Computed values

According to r2SCAN+SOC, V_Ti^{0} (6-fold site) in Ti4SnN2O (#187) (simulation box of 32 atoms) has a DOS within ~0.4 eV of EF of 0.518 states/eV per atom. At the DFT-PBEsol level, Rh_Pt^{0} in MoRh4Pt4 (#139) (27-atom supercell, referenced to the pure elements) shows a formation energy E_f of 0.0 eV. According to DFT-HSE06, a neutral Sn vacancy (site 2 of 4) in AuCu5Sn4Bi2 (P3m1) (36-atom cell) has a DOS within ~0.4 eV of EF of 0.330 states/eV per atom. According to PET-OMat-S (machine-learned potential), Mg2PbGe3Sn2Se8 (C2/m) (remark: doubtful: the cell and its end members may not have kept one structure) has a mixing enthalpy with respect to Cmmm MgPb2SnSe4 and Cmmm MgGe2SnSe4 of -0.043 meV atom⁻¹.